Compound; Symmetry; Functional; Remark; Maximum zone-center phonon frequency (no LO-TO splitting) [cm⁻¹]
ordered In₀.₅Al₀.₅Sb; P3m1, #156; PET-OMAD-S (machine-learned potential); without LO-TO splitting; 296
MgZnGe2P4; I-4; PET-OMat-S (machine-learned potential); without LO-TO splitting; 386
In₅Ga; C2/m, #12; DFT-PBEsol; without LO-TO splitting; 128
InBN2; P-4m2; DFT-PBEsol; without LO-TO splitting; 881